Calculated properties

compound, space group, case, functional, remark, result
Zr₅HfSi₃, Amm2, -, PET-MAD-S 1.6 (machine-learned potential), -, transverse speed of sound in a polycrystal 3.028 km/s; elastic Debye temperature 371.4 K
HfScN₂, P4/mmm, "(110) face, 9.0 Å thick film", r²SCAN+D3(BJ)+SOC, doubtful: it includes the strain energy of another functional's geometry, surface energy 1.93 J/m²
PdTa₂S₆, C2/m, "Cl replacing S (Cl_S) (site 2 of 3), substitution level 1/18", HSE06+D3(BJ), -, density of states within about 0.4 eV of the Fermi level 0.115 states/eV per atom
IrAgCs₂Cl₆, Fm3̄m, -, sX-LDA, -, calculated smallest direct gap 2.070 eV